Co12Ni intermetallic (space group R-3, No. 148), u: 6.7, double counting: fixed, bands: pbesol, kelvin: 600; PBEsol+DMFT at 600 K with U = 6.7 eV and a fixed double counting, paramagnetic; DMFT spectral gap in the paramagnetic state 0.0 eV; m*/m_DFT from DMFT 2.16; γ per formula unit (DMFT) 171.4 mJ/(mol K²); maximum persistent local magnetic moment along one axis in the paramagnetic state (DMFT) 0.75 μB; largest equal-time local moment along one axis in DMFT 1.62 μB
Ge2ON2 (space group C2/m, No. 12); r²SCANh; calculated direct band gap 2.50 eV; calculated band gap with SOC 2.30 eV; density ρ 6.20 g/cm^3; decomposition energy (negative if stable) 120 meV atom⁻¹